First-principles data

Q: What does r2SCAN give for Ge_W in a-WSi2 (site-averaged) (remark: not checked against measurements; a learned potential made the glass; some hops differ from the host atom's; only 2 sites gave a value; sites were chosen for an easy hop of the host's atom)?
A: The binding energy to a neighbouring W vacancy (positive if they attract) is 0.47 eV.